DFT (r2SCAN) gives the point defect La_i^× in AlLa2SrO in P4/mmm, #123 (supercell size: 30 atoms, reference: pure elements) an E_form of 2.9 eV.
DFT (PBEsol) gives a (010)-oriented film of In5Ge (thickness ≈ 8 Å, Al substituted for the outermost In) a mean nearest-neighbour distance of 2.974 Å, a thickness excluding van der Waals radii of 4.963 Å and a substituent–host NN distance in the slab of 2.941 Å.
PET-OMat-S (machine-learned potential) predicts that the (11-20) surface of Cr2HfVN4 in R3m (6.0 Å film) has an E_surf of 1.8 J/m².
DFT (r2SCAN) predicts that the point defect Ni_Pt (4-fold site) in PdPt3Y2Ge4 in C222, #21 (substituted fraction x = 1/9) has a unit-cell edge length a of 5.988 Å, a unit-cell edge length b of 6.022 Å, a c-axis lattice parameter of 10.10 Å, a mean dopant-site bond length (CN = 4) of 2.379 Å and a relative variation of the volume per atom of -1.067 %.
hybrid DFT (HSE06) gives AlZn2LiO4 in I-42m, #121 a calculated width of the largest electronic gap close to EF of 4.351 eV and a calculated HOMO-LUMO energy gap ΔEHL of 4.351 eV.
hybrid DFT (HSE06) predicts that Ga2IrTi5 in I4/mmm, #139 has a calculated band gap Eg of 0.0 eV.
hybrid DFT (HSE06) gives a (110)-oriented surface of InNiPtHf in F-43m, #216 (film 9.0 angstroms in thickness) a work function φ of 4.2 eV.
hybrid DFT (HSE06) predicts that a (100)-oriented surface of AgNa2PO4 in I-42m, #121 (film 12.1 angstroms in thickness) has an electron affinity (EA) of 3.5 eV.
PET-MAD-S 1.6 (machine-learned potential) gives GaY3 in Cmmm, #65 a bulk modulus B0 of 48 GPa.
DFT (LDA) predicts that the point defect Au_Pt in Ni3Pt2 in R-3m, #166 (25% Au doping) has a DOS within ~0.4 eV of EF of 1.516 states/eV per atom, a spin polarization ratio near the Fermi energy of -48.12 %, a net μ_spin per cell of 4.59 μ_B and a maximum local spin moment of 0.720 μ_B.
OFR2 predicts that the point defect V_Ta^× (next to 8 Ta) in MoTa3 in Fm-3m, #225 (32-atom supercell) has a DOS within ~0.4 eV of EF of 1.090 states/eV per atom.
DFT (PBEsol) predicts that the point defect Cr_Si in MgSiO3 post-perovskite (substituted fraction x = 1/12) has a substitution energy of 2.6 eV.
rMS-RPBEl predicts that the point defect Y_Ir in IrGe4 in P3121, #152 (substituted fraction x = 1/6) has a DOS within ~0.4 eV of EF of 0.312 states/eV per atom.
HSE12s gives P substituting for Zn in ZnTe in F-43m (1 in 16) (remark: doubtful) a net μ_spin per cell of 1 μ_B and a maximum local spin moment of 0.267 μ_B.
r2SCAN+SOC gives the point defect Pb_Ge in In3CoSc3Ge2 in P31m, #157 (substituted fraction x = 1/6) (remark: doubtful: it includes the strain energy of another functional's geometry) a substitution energy of 1.1 eV.
OFR2 gives the point defect Hf_Ti in SnNbTi2 in P4/mmm, #123 (substituted fraction x = 1/16) (remark: doubtful: it includes the strain energy of another functional's geometry) a substitution energy of 0.2 eV.
r2SCAN+rVV10 gives a (110)-oriented surface of InPd2 in C2/m, #12 (film 14.7 angstroms in thickness) a work function φ of 4.5 eV.
DFT (r2SCAN) gives Ag substituting for Fe in FeSi in Pm-3m (6.25% Ag) a unit-cell edge length a of 2.757 Å, a mean dopant-site bond length (CN = 8) of 2.487 Å and a relative variation of the volume per atom of 3.346 %.
hybrid DFT (HSE06) gives the point defect Au_Pd (next to 4 Ag and 8 Pd) in AgPd6Hf in P4/mmm, #123 (substituted fraction x = 1/24) a DOS within ~0.4 eV of EF of 0.454 states/eV per atom.
optB88-vdW gives the point defect V_Y^× in Al3GaZn4Y2 in P-4m2, #115 (30-atom supercell) a DOS within ~0.4 eV of EF of 0.325 states/eV per atom.
hybrid DFT (HSE06) predicts that a (010)-oriented surface of ordered Rb0.2Na0.8I in C2/m, #12 (film 4.6 angstroms in thickness) has a calculated direct band gap of 4.497 eV.
TASK gives MgIn2Se4 in I-42m a calculated band gap Eg of 2.4 eV.
PET-OMAD-S (machine-learned potential) predicts that CdCsBr2Cl in P4/mmm, #123 has a volume per atom of 31 Å^3/atom.
rev-vdW-DF2 predicts that Bi4Te3SeS2 in Cm, #8 has a volume per atom of 31 Å^3/atom.
DFT (LDA) predicts that Cu4Ti3Si2 in P-62m, #189 has a DOS within ~0.2 eV of EF of 0.478 states/eV per atom.
r2SCAN+rVV10 gives the point defect Te_Si in 3C-SiC in F-43m, #216 (substituted fraction x = 1/16) (remark: doubtful: it includes the strain energy of another functional's geometry) a substitution energy of 7.1 eV.
HISS predicts that HoSI in Pmmn, #59 has a net magnetic moment μ of 1.3 μB/atom.
hybrid DFT (HSE06) predicts that Al substituting for Co in HfCoSi in Pnma (1 in 8) has a DOS within ~0.4 eV of EF of 0.361 states/eV per atom.
DFT (r2SCAN) gives the point defect Ag_Cd (site 2 of 2) in BiAlCd2O6 in R3, #146 (substituted fraction x = 1/8) a calculated width of the largest electronic gap close to EF of 0.404 eV and a calculated HOMO-LUMO energy gap ΔEHL of 0.000 eV.
DFT (PBEsol) predicts that Ni3V in Pmmn, #59 has a formation energy of -0.3 eV atom⁻¹.
DFT (PBEsol) gives ZnNi6Ta in P-6m2, #187 a DOS within ~0.4 eV of EF of 0.850 states/eV per atom.
PET-OMat-S+D3(BJ) (machine-learned potential) predicts that an atomically thin sheet of ordered Cd0.5Hg0.5Te in P21/c, #14 (1-layer) has a cleavage energy of 0.4 J/m².